Computed values

We ran HSE06 on r2SCAN geometries on MgZnO2 (Pmc21) with 12.5% of the Mg sites occupied by Nb (2.6×10²¹ cm⁻³) (chemically ordered alloy, periodic neutral impurities, r2SCAN lattice of the undoped host, spin-orbit coupling neglected) (remark: not checked against measurements) and found that its EF relative to the CB edge (undoped host, equal number of excess electrons, jellium countercharge) is 1.692 eV.

When AlP (F-43m) with S on 3.12% of the P sites (7.6×10²⁰ cm⁻³) (periodic array of neutral dopants, at the undoped r2SCAN lattice, no spin-orbit coupling) is calculated with TASK on r2SCAN geometries (remark: not checked against measurements), the electron Fermi energy (EF − Ec) from the unperturbed host band structure at the same carrier concentration is 0.370 eV and the density of states at the Fermi energy for a rigid-band model of the pristine host with equal electron density is 3.5e+21 per eV per cm³.

When chlorine-doped Zn2SnO4 (P4122) with Cl substituting on 1.56% of O sites (7.7×10²⁰ cm⁻³) (periodic array of neutral dopants, site beside 3 Zn and 1 Sn, at the undoped r2SCAN lattice, no spin-orbit coupling) is calculated with LAK on r2SCAN geometries (remark: not checked against measurements), the electron Fermi energy (EF − Ec) from the unperturbed host band structure at the same carrier concentration is 0.945 eV and the density of states at the Fermi energy for a rigid-band model of the pristine host with equal electron density is 1.5e+21 per eV per cm³.

We ran r²SCAN on anatase-phase TiO2 (space group I41/amd) with 1.56% of the O atoms replaced by H (9.1×10²⁰ cm⁻³) (neutral dopants in a periodic supercell, undoped r2SCAN lattice parameters, without SOC) (remark: not checked against measurements) and found that its EF relative to the CB edge (undoped host, equal number of excess electrons, jellium countercharge) is 0.317 eV.